Computed values

formula, case, functional, remark, result
the gas-phase dissociative ionization e⁻ + TaCl4(OiPr) → TaCl4 + OiPr⁺ (rearranged) + 2 e⁻, -, r2SCAN-D4//ωB97X-D3(BJ), not checked against measurements, minimum energy thermochemically required for the reaction at 0 K 9.85 eV
amorphous InGaZnO4 of low density (5.24 g/cm³), "Zn atom (bonded to 4 O; to 5 O without the defect; 2.29 Å from the defect) at an O vacancy (charge 0; the missing O was bonded to 2 In and 2 Zn; nearest metals In at 1.5 Å, Zn at 2.3 Å, In at 2.3 Å, Zn at 3.3 Å and Ga at 3.4 Å)", LAK on r2SCAN geometries, such values missed their lab check; a learned potential made the glass, C_Q(⁶⁷Zn) -24.2 MHz
a-InGaZnO (In:Ga:Zn = 1:1:2), "O atom (bonded to 2 In and 1 Ga; 3.13 Å from the defect) at an O vacancy holding two H (charge +2; as one H on metal and a hydroxyl; the missing O was bonded to 1 In and 3 Zn; nearest metals Zn at 2.0 Å, Zn at 2.0 Å, In at 2.1 Å, Zn at 2.4 Å and Zn at 3.6 Å)", LAK on r2SCAN geometries, such values missed their lab check; a learned potential made the glass, ¹⁷O quadrupolar coupling constant C_Q 5.82 MHz
clean AlAs(110), "reaction Te (adatom) + As (top layer) → Te (top layer) + As (adatom) (an adatom's exchange into the top layer), 1.36 nm² cell", RPBE//r2SCAN+rVV10, not checked against measurements, reaction energy 0.02 eV
Cl on S's site with added H near the interface of amorphous HfO2 on monolayer MoS2, 1.3 Å into the monolayer MoS2 from interface 1, HISS, one site in one model; one charge is only metastable; the same calculation in HSE06 missed its lab check, thermodynamic charge transition level ε(0/-1) relative to the valence band maximum of monolayer MoS2 2.43 eV; thermodynamic charge transition level ε(-1/-2) relative to the valence band maximum of monolayer MoS2 2.56 eV
ZB gallium arsenide, "point defect Hf_Ga, charge +1, no free-carrier scattering, 1e20 defects/cm³, 300 K, relaxation-time approximation", PBEsol (partly with r2SCAN force constants) + T-matrix and Boltzmann transport, "the same calculation in r2SCAN missed its lab check on dopants that give free carriers; the defect's scattering is probably a little low; from a small supercell, whose images affect the defect strongly", frequency below which phonons carry 50% of the heat 1.3 THz; cutoff phonon mean free path for 50% accumulation of κ_lat 110 nm
clean stepped Si(001)-2×1 with rebonded SB steps, "reaction SiH3CH3(g) → SiH2CH3* + H* (dissociative adsorption) at two neighbouring rebonded atoms at a step's foot (bare Si and bare Si), 4.73 nm² cell", r2SCAN+rVV10, "the steps were kept buckled, though a level form with spins is lower in some methods", ZPE(TS) − ZPE(separated reactants) -0.02 eV
cyclo[C(CHCH2)CHCHCHCHCH] adsorbed on Ru(0001) precovered with 2.0 CN per nm², 1.02 nm² cell, RPBE//rev-vdW-DF2, the same calculation in rev-vdW-DF2 missed its lab check on clean surfaces, adsorbate binding energy (negative = attractive) -1.37 eV; adsorption energy relative to that on the clean surface (positive = destabilized) -0.06 eV
electron-induced dipolar dissociation of gaseous SiCl(NH3) into Cl⁻ and Si(NH3)⁺, -, CCSD(T)//ωB97X-D3(BJ), not checked against measurements, minimum energy thermochemically required for the reaction at 0 K 7.14 eV
a-SiBCN containing 8 at.% H (Si28B24N54C8H10 cell), "reaction B-N + H2O → B-OH + H-N of one molecule with one B-N bond, at one 1.43 Å bond picked as typical, with the attacked B bonded to 3 N, and the leaving N to 3 B at angles of 111° and 123° to the bond", r2SCAN on r2SCAN+rVV10 geometries, "barely checked against measurements; the glass is a bond-switching model; this glass's gap and easiest reactions may be those of defects; probably about 0.2 eV too low, to judge by coupled cluster on molecules; the attacked bond doesn't fully break", TS energy (relative to the isolated molecule and bare glass) 1.14 eV; Ea (from the molecule's lowest state next to the bond) 1.63 eV
amorphous Al2O3 film surface with an areal OH density of 7.2/nm², "reaction O-H* + MoF6 → O-MoF5* + HF at a full inhibitor layer of bis(dimethylamino)dimethylsilane (bound by SiMe2(NMe2)2 + H* → SiC4H12N* + C2H7N; 1.8 per nm²), 1.11 nm² cell", r2SCAN+rVV10, not checked against measurements; one patch of a glass that a learned potential made; the slab has a lower form, "ΔE_rxn (separated reactants → adsorbed products) -1.94 eV; overall reaction energy, separated reactants to separated products -1.14 eV"
gaseous Ga(NEt2), -, PBE0-D3(BJ), -, Ga-N bond length (central atom to ligand) 1.894 angstrom; partial charge on the central Ga from IAO population analysis 0.28 e; atoms-in-molecules (AIM) charge of the central Ga atom 0.57 e
the reaction CH3OH* → CH3* + OH* on Ni/Si-terminated NiSi(111), -, harmonic transition-state theory on rev-vdW-DF2, this method missed its lab check on barriers, "log10 of the forward rate constant in s⁻¹ at 200 °C 6.0; log10 of the forward rate constant in s⁻¹ at 300 °C 7.5; log10 of the forward rate constant in s⁻¹ at 400 °C 8.5; log10 of the reverse rate constant in s⁻¹ at 300 °C, per site at unit coverages -13.1; log10 γ at 300 °C, γ = reaction probability per gas-surface collision -2.1"
the gas-phase dissociative ionization e⁻ + C2F5CH=CH2 → CH2CHCF2CF2⁺ + F + 2 e⁻, "parent molecule: 3,3,4,4,4-pentafluoro-1-butene", ωB97M-V//ωB97X-D3(BJ), -, minimum energy thermochemically required for the reaction at 0 K 13.64 eV
Cu3Au-type Pt3Sc, r2SCAN structure, PBEsol, -, average Fermi velocity 4.87 ×10⁵ m/s
exit-channel complex of the protolysis Pt(CH2CHCH2)2(g) + CH3OH(g) → Pt(CH2CHCH2)(CH3O)(g) + CH3CHCH2(g), singlet, ωB97X-D3(BJ), -, hydrogen–carbon distance for the bond that the reaction forms 1.10 angstrom; Mayer bond index of the H-C bond that the reaction creates 0.95